Computed values

CoFeV (P4/nmm, No. 129); LAK (remark: doubtful); volume 12.9 Å³ per atom